First-principles data

Formula & Space group & System & Functional & D(E) averaged from about 0.4 eV below to about 0.4 eV above E$_F$ [states/eV per atom] \\
\hline
Ni4GeSi3 & P21 & at 8 GPa & r2SCAN & 0.255 \\
W$_3$GeO$_8$ & Pmmm & on the lattice of Sn3GeO8 & r2SCAN & 0.605 \\
Hf$_2$TaNbC$_4$ & P4/mmm & - & PBE & 0.266 \\
AuGaTe$_2$ & I4/mcm & - & LDA & 0.293 \\
Ta$_3$TiSi$_8$ & C222 & - & LDA & 0.311 \\
B$_2$NP & P3m1 & - & LDA & 0.223 \\
Sn2Re2S7Se & P3m1 & +1% biaxial strain in the (0001) plane & vdW-DF-C09 & 0.333 \\
Ag11CuSn4 & Fmm2 & +1.5% biaxial strain in the (010) plane & PBEsol & 0.255 \\